Computed values

We ran PBEsol ΔSCF on r2SCAN+rVV10 geometries on a surface Ga atom (bonded to 3 O, and to C of the adsorbate; 1.1 Å below the adsorbate-free surface's top heavy atom) beside intact adsorbed C2H4 on OH-terminated amorphous InGaZnO4 (6.9 OH nm⁻²) (surface coverage 0.86 nm⁻²) (remark: its lab check passed, but had no case like this; one small patch, and a learned potential made the glass; the surface is metastable, as it has a lower form; its calibration, in a metal, may not carry over; a bond of the surface opens) and found that its gallium 2p3/2 ionisation energy referred to the adsorbate-free surface's vacuum level after calibration against a single measured line is 1121.59 eV.
When a surface Ga atom (bonded to 3 O, and to Cl of the adsorbate; 0.1 Å above the adsorbate-free surface's top heavy atom) beside the adsorbed product of the step MoO2Cl2 → MoO2Cl* + Cl* on bare β-Ga2O3(010) (coverage 0.73 per nm²) is calculated with r2SCAN ΔSCF on r2SCAN+rVV10 geometries (remark: its lab check passed, but had no case like this; the surface is metastable, as it has a lower form; its calibration, in a metal, may not carry over; the product may have lower forms), the gallium 2p3/2 ionisation energy referred to the adsorbate-free surface's vacuum level after calibration against a single measured line is 1123.22 eV.